r²SCAN+U run on K₂Cu₉CdV₆O₂₆ in Pm, #6 finished: heat of formation = -1.70 eV/atom
DFT-r2SCAN run on Ca3Lu4O9 in R3 finished: heat of formation = -3.52 eV/atom
r²SCAN+rVV10 run on GeSiTe₃ in C2/m, #12 finished: heat of formation = 0.00 eV/atom
DFT-r2SCAN run on Cu₆TaNbTe₈ in P4̄m2, #115 finished: heat of formation = -0.34 eV/atom
r²SCAN+rVV10 run on Cu₂ZnSiTe₃S in P1, #1 finished: heat of formation = -0.29 eV/atom
r²SCAN+U run on zircon-type TmCrO₄ finished: heat of formation = -2.83 eV/atom
r²SCAN+D4 run on Th₄C₃ in R3̄m, #166 finished: heat of formation = -0.38 eV/atom; vs experimental value: ThC0.75 (alloy, Fm-3m): formation enthalpy -16.6 kcal/mol (298 K, oxygen bomb calorimetry)
DFT-r2SCAN run on LuInO₃ in R3̄, #148 finished: heat of formation = -2.81 eV/atom
DFT-r2SCAN run on Nb₆Zn₇ in R3̄m, #166 finished: heat of formation = -0.20 eV/atom
r²SCAN+rVV10 run on CuAlBr₄ in P4̄2c, #112 finished: heat of formation = -0.96 eV/atom
r²SCAN+rVV10 run on Zn₃MnS₄ in I4̄2m, #121 finished: heat of formation = -0.99 eV/atom
HSE06+D3 run on ordered Cd₀.₇₅Zn₀.₂₅Te in I4̄2m, #121 finished: heat of formation = -0.48 eV/atom
DFT-r2SCAN run on Zn2TiON2 in Cmc21 finished: heat of formation = -1.25 eV/atom
r²SCAN+rVV10 run on ordered ZnSe₀.₂S₀.₈ in I4̄m2, #119 finished: heat of formation = -0.94 eV/atom
DFT-r2SCAN run on InGa₂Sb₃ in Cc, #9 finished: heat of formation = -0.23 eV/atom
r²SCAN+U run on La₂MgMoO₆ in P1̄, #2 finished: heat of formation = -3.18 eV/atom
r²SCAN+rVV10 run on HgAu₂SiTeSe₃ in Cm, #8 finished: heat of formation = -0.12 eV/atom
r²SCAN+rVV10 run on PtAu2Sn4 in R-3m finished: heat of formation = -0.22 eV/atom
r²SCAN+rVV10 run on InSn2I5 in I4/mcm finished: heat of formation = -0.51 eV/atom
DFT-r2SCAN run on CaLaCu₄ in Imm2, #44 finished: heat of formation = -0.14 eV/atom
DFT-r2SCAN run on NaInS₂ in R3̄m, #166 finished: heat of formation = -1.11 eV/atom
DFT-r2SCAN run on Cu₂GaAlS₄ in I4̄, #82 finished: heat of formation = -0.84 eV/atom
DFT-HSE06 run on Li₃MoN₃ in Cmc2₁, #36 finished: heat of formation = -0.63 eV/atom
r²SCAN+U run on MgCo₂Mn₂O₈ in Imm2, #44 finished: heat of formation = -1.79 eV/atom